First-principles data

compound; symmetry; system; method; result
monoclinic ZrO2; P21/c; Be on Zr's site, charge -2, C1 symmetry; r2SCAN; "mean distance from Be to 3 O neighbours (for the defect's Be) 1.551 Å; net spin moment 0 μB"
monoclinic Ga2O3; -; fluorine atom occupying an oxygen lattice site paired with a beryllium atom occupying a gallium lattice site (F_O–Be_Ga), charge 0, at a 4-fold site of Ga and a 3-fold site of O, Cs symmetry; r2SCAN; "mean distance from Be to 3 O neighbours (for the defect's Be) 1.588 Å; mean distance from F to 2 Ga neighbours (for the defect's F) 2.023 Å; net spin moment 0 μB"